Computed values

Calculations on the point defect Ga_Al in Ti4AlC2Sb (P-6m2, no. 187) (on 1 of 4 sublattice sites) with PBEsol yield a length of lattice vector a of 3.117 Å, a cell length c of 13.38 Å, a mean dopant–neighbour distance over the 12 closest atoms of 2.985 Å and an atomic volume change ΔΩ/Ω_0 of -0.259 %.